Calculated properties

formula & symmetry & system & method & remark & result \\
\hline
amorphous SiC:H with a hydrogen content of 42 at.% (simulation cell Si$_{40}$C$_{44}$H$_{60}$) & - & one CO2 molecule, static, min.-energy site, 1 cell, d(center–nearest atom) = 2.25 Å in pristine glass, min. contact d(O···H) = 2.35 Å & r2SCAN+rVV10 & the glass is a bond-switching model; for the intact gas, which may also react with the glass & 7th highest harmonic frequency of the guest (host atoms fixed) 100 1/cm; 8th highest harmonic frequency of the guest (host atoms fixed) 90 1/cm; 9th highest harmonic frequency of the guest (host atoms fixed) 30 1/cm \\
clean copper (111) surface & - & H2O adsorbed on a full inhibitor layer of hexafluoroacetylacetone (enol) (bound by Hhfac → C5HO2F6* + ½ H2; 2.7 per nm²), slab cell with a surface area of 1.48 nm² & transition-state theory on rev-vdW-DF2//r2SCAN+rVV10 & r2SCAN+rVV10 missed its lab check on layers' densities and losses; includes a rearrangement of the surface & log10 of the rate coefficient for molecular desorption in s⁻¹ at 150 °C 12.4 \\
orthorhombic titanium disilicide & Fddd & Si randomly substituted for Ti, 6.2 defects per 100 lattice sites, i.e. 19% of the Ti sublattice & r2SCAN on PBEsol geometries & many defects may have changed form on relaxing & approximate percentage of the projected density of states at E$_F$ on Ti atoms 72 %; approximate percentage of the projected density of states at E$_F$ on Si atoms 28 % \\
ThCr2Si2-type BaRu$_2$As$_2$ & - & r²SCAN geometry & LAK + Boltzmann transport with a constant mean free path & the same calculation in r2SCAN missed its lab check & ordinary low-field Hall coefficient R$_H$ for B ∥ a at 295 K (negative for electrons) 5.83 ×10⁻¹⁰ m³/C; normal Hall coefficient at 295 K in a weak magnetic field parallel to c (negative for n-type conduction) -3.04 ×10⁻¹⁰ m³/C; ordinary Hall coefficient R$_0$ in the weak-field limit at 295 K, averaged over directions (negative for electron-like carriers) 2.87 ×10⁻¹⁰ m³/C \\
MoOBr$_3$_ads → MoBr$_3$_ads + O_ads on silicon-terminated tetragonal MoSi$_2$(112) & - & - & RPBE//rev-vdW-DF2 & the saddle has no imaginary mode on a rigid slab; the saddle is mainly another motion than the bond's breaking; further bonds break past the saddle & forward barrier E$_a$,fwd, referenced to the adsorbed reactant 0.08 eV \\
elementary step cyclo[CH$_2$CH$_2$CH$_2$CH$_2$CH]* → cyclo[CH$_2$CH$_2$CH$_2$CHCH]* + H* on the Ni(111) surface & - & - & optB88-vdW//rev-vdW-DF2 & the same calculation in rev-vdW-DF2 missed its lab check & forward barrier E$_a$,fwd, referenced to the adsorbed reactant 0.15 eV \\
Ta at the Σ17 (530)[001] symmetric tilt grain boundary in bcc Mo & - & one solute atom per 0.87 nm² & DFT (r2SCAN) & not checked against measurements & FS segregation energy with the solute staying at the site exposed by cleavage, substitutional site in bulk Mo as zero (negative = bound) 0.08 eV \\
cubic boron arsenide & F-43m & Sn substituting for B, defect charge +1, concentration 1e20 cm⁻³, carrier-phonon scattering not included & r2SCAN + T-matrix and Boltzmann transport & this method missed its lab check on dopants that give free carriers & κ$_{ph}$ at room temperature for a 20 nm phonon-boundary scattering length 18.0 W/(m·K); κ$_{ph}$ at room temperature for a 100 nm phonon-boundary scattering length 45.4 W/(m·K); κ$_{ph}$ at room temperature for a 1000 nm phonon-boundary scattering length 83.1 W/(m·K) \\